Computed values

* CeGaBr in P-3m1: r2SCAN+rVV10 ab-plane effective electron mass 0.50 m_0, c-axis electron effective mass 8.0 m_0
* TaSbO<sub>4</sub> in P-1, triclinic: r²SCAN conduction-band effective mass at 3° from the c axis 1.3 m_0, effective mass m<sub>n</sub>* for electrons 7° away from the a axis 2.6 m_0, electron effective mass at 7° from the normal to the ac plane 11 m_0
* Ac2MgTiS6 in C2/m: r²SCAN electron effective mass along b 0.72 m_0, conduction-band effective mass at 8° from the c axis 1.1 m_0, electron effective mass m* along a direction tilted 8° from the reciprocal axis a* 6.0 m_0
* C18H15AlCl3P in P-1, no. 2: r2SCAN+rVV10 m<sub>e</sub>* at 15° from b 5.3 m_0, m<sub>e</sub>* (26° from [1−1−1]) 11 m_0, electron effective mass m* along a direction tilted 21° from the reciprocal axis a* 24 m_0